Simulation summary

(001) monoclinic Ga3 Mg2 Pd2 surface (C2/m), 12.4 Å thick film | MS-PBEl (remark: doubtful: it includes the strain energy of another functional's geometry) | surface formation energy 1.29 J m⁻²